DFT results

compound  symmetry  case  functional  result
TaNbW2  F-43m  -  GGA-PBEsol  DOS within ~0.4 eV of EF 0.705 states/eV per atom; GH 84.82 GPa; aggregate Young's modulus Y (VRH) 229.3 GPa; C11 403.1 GPa; C12 185.2 GPa; C44 71.69 GPa
Sc4Ge2Sb  I-42d, tetragonal  Si_Ge center, 1 in 8  HSE  DOS within ~0.4 eV of EF 0.644 states/eV per atom
MoGaO4  I41md  -  GGA-PBEsol  DOS within ~0.4 eV of EF 0.397 states/eV per atom; spin polarization near EF 41.94 %; GH 87.06 GPa; aggregate Young's modulus Y (VRH) 230.6 GPa; C11 360.3 GPa; C12 101.8 GPa
Zr3TaSe8  -  2D slab  GFN1-xTB (tight binding)  DOS within ~0.4 eV of EF 0.577 states/eV per atom